compound; system; theory; remark; thermochemical threshold Eth(0 K) [eV]
the gas-phase dissociative ionization e⁻ + SnCl2(OH) → SnCl(OH) + Cl⁺ + 2 e⁻; -; ωB97M-V//ωB97X-D3(BJ); not checked against measurements; 14.76
gas-phase DEA channel WF(NH2) + e⁻ → WF⁻ + NH2; -; CCSD(T)//ωB97X-D3(BJ); "not checked against measurements; a ground state's spin is unsure"; 3.10
gas-phase dissociative electron attachment e⁻ + HfF4(SMe2) → HfF4⁻ + Me2S; -; PBE0-D3(BJ)//ωB97X-D3(BJ); not checked against measurements; 0.34
gas-phase dissociative electron attachment e⁻ + SiF2(NEt2) → SiF2 + NEt2⁻; -; B2GP-PLYP-D3(BJ)//ωB97X-D3(BJ); not checked against measurements; 1.41
gas-phase dissociative ionization e⁻ + Ta(NtBu)H → TaH⁺ + NtBu + 2 e⁻; -; ωB97M-V//ωB97X-D3(BJ); "not checked against measurements; a ground state's spin is unsure; spin-contaminated; lacks the spin-orbit correction"; 13.14
dissociative ionization of gaseous SiHClI into SiClI + H⁺ + 2 e⁻ by electron impact; -; CCSD(T)//ωB97X-D3(BJ); not checked against measurements; 15.65
gas-phase dissociative ionization e⁻ + Si(vinyl)Cl → SiCl + C2H3⁺ + 2 e⁻; -; B2GP-PLYP-D3(BJ)//ωB97X-D3(BJ); not checked against measurements; 12.16
the gas-phase ion-pair formation e⁻ + SeCl(OEt) → SeCl⁻ + OEt⁺ (rearranged) + e⁻; -; r2SCAN-D4//ωB97X-D3(BJ); not checked against measurements; 6.28
gas-phase dissociative electron attachment e⁻ + GeMe2F → GeMeF⁻ + CH3; -; ωB97M-V//ωB97X-D3(BJ); not checked against measurements; 1.00
gas-phase ion-pair formation e⁻ + InH(OiPr) → InH⁻ + OiPr⁺ (rearranged) + e⁻; -; PBE0-D3(BJ)//ωB97X-D3(BJ); not checked against measurements; 7.12
the gas-phase dissociative ionization e⁻ + Ir(CO)(CNMe) → Ir(CO)⁺ + CNMe + 2 e⁻; CNMe: methyl isocyanide; ωB97M-V//ωB97X-D3(BJ); not checked against measurements; 10.68
gas-phase ion-pair formation e⁻ + SiH3(iPr) → SiH2(iPr)⁺ + H⁻ + e⁻; -; r2SCAN-D4//ωB97X-D3(BJ); not checked against measurements; 10.10
gas-phase dissociative electron attachment e⁻ + CH2OMe → OCH3⁻ + CH2; parent molecule: methoxymethyl radical; B2GP-PLYP-D3(BJ)//ωB97X-D3(BJ); not checked against measurements; 2.62
electron-impact fragmentation of In(SH)2 gas into the positive ion In(SH)⁺ and the negative ion SH⁻; -; PBE0-D3(BJ)//ωB97X-D3(BJ); not checked against measurements; 7.73
gas-phase negative ion formation via e⁻ + MnOCl2 → MnCl2⁻ + O; -; CCSD(T)//ωB97X-D3(BJ); "not checked against measurements; some of this molecule's thresholds have a large triples correction; spin-contaminated"; 1.04
the gas-phase ion-pair formation e⁻ + TeCl(OMe) → Te(OMe)⁺ + Cl⁻ + e⁻; -; PBE0-D3(BJ)//ωB97X-D3(BJ); not checked against measurements; 7.54
gas-phase dissociative electron attachment e⁻ + BMe2Et → BMe2 + C2H5⁻; -; CCSD(T)//ωB97X-D3(BJ); not checked against measurements; 4.49
dissociative ionization of gaseous MgFCl into MgF + Cl⁺ + 2 e⁻ by electron impact; -; ωB97M-V//ωB97X-D3(BJ); not checked against measurements; 17.78
gas-phase dissociative ionization e⁻ + InMe(dmae) → InMe⁺ + dmae + 2 e⁻; dmae: 2-dimethylaminoethoxo; r2SCAN-D4//ωB97X-D3(BJ); not checked against measurements; 9.51
ScF2⁺ + F + 2e⁻ channel in electron ionization of gaseous ScF3; -; PBE0-D3(BJ)//ωB97X-D3(BJ); not checked against measurements; 13.66
electron-induced breakup of a free Ir(NH2) molecule into atomic iridium, the NH2⁺ cation and 2 outgoing electrons; -; B2GP-PLYP-D3(BJ)//ωB97X-D3(BJ); not checked against measurements; 14.19
gas-phase dissociative ionization e⁻ + GaMe2(OSiMe3) → GaMe2 + OSiMe3⁺ (rearranged) + 2 e⁻; -; r2SCAN-D4//ωB97X-D3(BJ); not checked against measurements; 10.78
gas-phase dissociative ionization e⁻ + SiMe → Si⁺ + CH3 + 2 e⁻; -; ωB97M-V//ωB97X-D3(BJ); not checked against measurements; 10.92
dissociative attachment process e + P(O)H → O⁻ + PH in the gas phase; -; B2GP-PLYP-D3(BJ)//ωB97X-D3(BJ); not checked against measurements; 4.36
the gas-phase dissociative ionization e⁻ + Hf(NMe2)2(OH)2 → Hf(NMe2)2(OH) + OH⁺ + 2 e⁻; -; r2SCAN-D4//ωB97X-D3(BJ); not checked against measurements; 18.54
ScClBr⁺ + Cl + 2e⁻ channel in electron ionization of gaseous ScCl2Br; -; PBE0-D3(BJ)//ωB97X-D3(BJ); not checked against measurements; 12.16
gas-phase dissociative ionization e⁻ + Mo(NtBu)F2 → Mo(NtBu)F⁺ + F + 2 e⁻; -; B2GP-PLYP-D3(BJ)//ωB97X-D3(BJ); "not checked against measurements; spin-contaminated"; 12.82
the gas-phase dissociative electron attachment e⁻ + SiMe2 → SiMe + CH3⁻; -; B2GP-PLYP-D3(BJ)//ωB97X-D3(BJ); not checked against measurements; 3.11
gas-phase dissociative ionization e⁻ + GeMe → Ge⁺ + CH3 + 2 e⁻; -; r2SCAN-D4//ωB97X-D3(BJ); not checked against measurements; 10.45
the gas-phase dissociative ionization e⁻ + Sc(NCO)3 → Sc(NCO)2⁺ + NCO + 2 e⁻; -; ωB97M-V//ωB97X-D3(BJ); not checked against measurements; 11.99
electron-impact fragmentation of MoO2(OH) gas into the positive ion MoO2⁺ and the negative ion OH⁻; -; B2GP-PLYP-D3(BJ)//ωB97X-D3(BJ); "not checked against measurements; spin-contaminated"; 11.77
the gas-phase dissociative ionization e⁻ + GaBr3(C2H4) → GaBr2(C2H4)⁺ + Br + 2 e⁻; -; B2GP-PLYP-D3(BJ)//ωB97X-D3(BJ); not checked against measurements; 10.43